Crystal & Symmetry & Method & Remark & Result \\
\hline
ThRuHg & Cmcm, no. 63 & DFT-r2SCAN & - & density of states at the Fermi level 0.45 per eV per atom \\
Fe$_{2}$GaO$_{4}$ & C2/c, no. 15 & r²SCAN+U & - & energy above hull (E$_{hull}$) 15 meV atom⁻¹; mass density 5.48 g/cm3 \\
TlCoCrCl$_{6}$ & C2, no. 5 & DFT-HSE06 & - & computed E$_{g}$ 3.0 eV \\
Sc2FePd9 & P4/mmm & DFT-r2SCAN & - & 3d orbital population per Sc atom (occupied states) 1.7; band center ε_3d − E$_{F}$ of occupied Sc states -2.58 eV; 3d orbital population per Fe atom (occupied states) 6.3; band center ε_3d − E$_{F}$ of occupied Fe states -4.05 eV; 4d orbital population per Pd atom (occupied states) 9.3; band center ε_4d − E$_{F}$ of occupied Pd states -2.78 eV \\
Y$_{4}$Ru$_{2}$Zn & R$\bar{3}$m, no. 166 & DFT-r2SCAN & - & EFG tensor eigenvalue V$_{zz}$ for Ru 0.22 ×10²¹ V/m²; ruthenium electric field gradient (EFG) asymmetry parameter 0.00; absolute value of the nuclear quadrupole coupling constant of ruthenium 2.43 MHz; highest-frequency Ru NQR line 0.728 MHz; EFG tensor eigenvalue V$_{zz}$ for Zn -0.42 ×10²¹ V/m²; zinc electric field gradient (EFG) asymmetry parameter 0.00 \\
Ca$_{4}$BiSbI$_{2}$ & P2/m, no. 10 & r²SCAN+rVV10 & - & electron DOS effective mass 0.97 m_0; effective density of states in the conduction band at 300 K 2.4e+19 cm^-3; ΔE to next CB 0.00 eV; hole effective mass 1.0 m_0; hole DOS mass m$_{dh}$ 1.2 m_0; N$_{V}$ (300 K) 3.4e+19 cm^-3 \\
CuAgZnAl & P4mm, no. 99 & DFT-r2SCAN & metallic, and in good metals electrons carry most of the heat & bulk/shear modulus ratio 3.66; P-wave velocity V$_{P}$ 4.54 km s⁻¹; transverse sound velocity 2.03 km s⁻¹; Debye velocity 2.29 km s⁻¹; Debye temperature T$_{D}$ 281 K; minimum lattice thermal conductivity 0.82 W/mK \\
TiCu$_{4}$ZnGa$_{2}$ & P4/mmm, no. 123 & DFT-r2SCAN & - & spectral reflectance R(λ) at 450 nm 55 %; spectral reflectance R(λ) at 550 nm 58 %; spectral reflectance R(λ) at 633 nm 58 %; spectral reflectance R(λ) at 650 nm 58 % \\